[PBEsol on HSE06 geometries] cubic Y₂O₃, hydrogen at an interstitial site (Hᵢ), charge 0, spin 1/2, about C3 symmetry, nucleus: Y with 6 O at 2.27 to 2.29 Å, 4.38 Å from the atom with the most spin, mean of 3 alike (remark: this charge is never the stable one): N↑ − N↓ in the atom's Voronoi cell = 0.003 electrons
[r²SCAN+rVV10] Q³ α-cristobalite SiO₂(101) surface (4.9 SiOH nm⁻²), band of the Si-O stretch of OH bonded to Si (mixed with the motion of the slab's own bonds; the lower in wavenumber of 2 such; one mode per cell) at the reacting site after the step O-H* + Mo(NtBu)2(NMe2)2 → O-Mo(NtBu)2(NMe2)* + HNMe2, 1.6 nm² supercell (remark: such values missed their lab check in r2SCAN+rVV10; the product may have lower forms): band position (harmonic approximation) = 906 cm⁻¹, harmonic frequency ω of the deuterated analog (D for H) = 910 cm⁻¹
[transition-state theory on rev-vdW-DF2//r²SCAN+rVV10] pristine (100) surface of TiN, reaction TiCl4 → TiCl3* + Cl* at a full inhibitor layer of acetylacetone (enol) (bound by Hacac → C5H7O2* + ½ H2; 3.4 per nm²), less one molecule per cell,, 1.78 nm² supercell, gas pressure 10 Pa (remark: not checked against measurements; from a constrained structure, not a true saddle; the adsorbed precursor is ionized, so this holds only at about one per cell; the rate leaves out the wait in a deeper state, so may be far too fast; the top may be a constrained point on the way into the layer; with estimated vibrations): log10 k_fwd (k_fwd in s⁻¹, adsorbed reactant) at 250 °C = 9.4
[PBEsol on r²SCAN geometries] ruthenium interstitial in amorphous WSi₂, initially placed in the largest voids and relaxed, averaged over sites (remark: the same calculation in r2SCAN missed its lab check; a learned potential made the glass; single hops understate the barrier to diffusion): lowest hopping barrier (single jump) = 1.24 eV, E_sol at the TS of the minimum-barrier hop (vs. bulk Ru) = -0.12 eV
[DFT (r2SCAN)] amorphous InGaO_x (In/Ga = 1/1), O vacancy (charge +1; the missing O was bonded to 1 In and 2 Ga; nearest metals In at 1.5 Å, Ga at 1.8 Å, Ga at 3.5 Å, Ga at 3.5 Å and In at 3.5 Å) (remark: not checked against measurements; a learned potential made the glass; this form is never the stable one in HSE06): rms EPR linewidth ΔB_rms (whole pattern, In, Ga and H hyperfine structure) = 239.1 mT, root-mean-square width of the entire electron spin resonance spectrum arising from indium, gallium and hydrogen hyperfine interactions (neglecting the nucleus that broadens it most) = 22.9 mT, effective fraction of the ~180-atom cell over which the spin is delocalised (participation ratio) = 0.046
[PBEsol + transition-state theory with r²SCAN vibrations] LaAl₂ in Fd3̄m, No. 227, stoichiometric composition (remark: the same calculation in r2SCAN missed its lab check on diffusion in compounds; a lower path may exist): activation energy for net-transport (not tracer) diffusion of Al at 300 °C = 2.34 eV, log10 D_Al (cm²/s) at 100 °C, net transport, not tracer = -33.0, log10 D_Al (cm²/s) at 300 °C, net transport, not tracer = -22.0, log10 D_Al (cm²/s) at 400 °C, net transport, not tracer = -18.9
[hybrid DFT (HSE06)] monoclinic (P21/c) ZrO2 with Sn on 18.8% of the cation sites, stress-free, one quasi-random Zr26Sn6O64 cell (remark: not checked against measurements): calculated energy gap (counting any defect levels) = 5.13 eV
[HSE06 (partly with r²SCAN force constants) + T-matrix and Boltzmann transport] B1 MgO, substitutional gold impurity at the magnesium site (Au(Mg)), q = +1, S = 2/2, without phonon–carrier scattering, n_def = 1×10²⁰ cm⁻³ (remark: the same calculation in r2SCAN missed its lab check on dopants that give free carriers; the defect's scattering is probably a little low; leaves out scattering by the defect's spin or reorientation): LTC at 300 K with the defect modelled solely by changes in interatomic force constants = 50.0 W/m·K
[PBE0-D3(BJ)] gaseous SiCl(OH)3: Si-Cl bond distance, center to ligand = 2.059 Å, Si-O bond distance, center to ligand = 1.620 Å, IAO atomic charge at the Si centre = 1.70 e, QTAIM charge on the central Si = 3.21 e
[one-shot HSE06 on r²SCAN+rVV10 orbitals and geometries] slab model of the monoclinic Hf₀.₅Zr₀.₅O₂ (1̄01) surface (P21/c, free-standing, 8 cation layers), Hf and Zr alternating plane by plane, 3 surface O swapped for 2 F apiece on each side of a cell of area 35 Å² (remark: not checked against measurements; the k-mesh can miss a band edge): electron affinity measured from the bulk E_C to the mean of the two surface vacuum levels = 3.71 eV
[r²SCAN+rVV10//rev-vdW-DF2] elementary step Mo(cyclo[C(CHCH₃)CHCHCHCHCH])(ads) → Mo(ads) + cyclo[C(CHCH₃)CHCHCHCHCH](ads) on the Mo(110) surface (remark: the same calculation in rev-vdW-DF2 missed its lab check; close to its periodic image, so may depend on the cell's size): E_a from the adsorbed reactant = 0.63 eV
[ωB97X-D3(BJ)] gaseous SeF6⁻, doublet, anion of: selenium hexafluoride: centre-to-ligand Se–F distance = 1.823 Å, smallest angle between two Se–F bonds at the same Se atom = 90 deg, widest F–Se–F angle = 180 deg